First-principles data

When GaSb (F-43m) with Si on 1.56% of the Sb sites (2.7×10²⁰ cm⁻³) (periodic array of neutral dopants, at the undoped r2SCAN+rVV10 lattice) is calculated with r²SCAN (remark: not checked against measurements), the spin-orbit correction to the Fermi level's depth below the valence band maximum of the undoped host with rigid bands at the same hole density is 0.139 eV.

When hexagonal wurtzite CdSe (P6₃mc) containing 2.4×10²⁰ I per cm³ on Se sites, 1.39% of them (periodically arranged neutral dopants, cell fixed to the undoped r2SCAN+rVV10 one) is calculated with r²SCAN (remark: not checked against measurements), the SOC-induced change in E$_{F}$ − E$_{CBM}$ (undoped host, rigid-band approximation, same electron concentration) is 0.003 eV.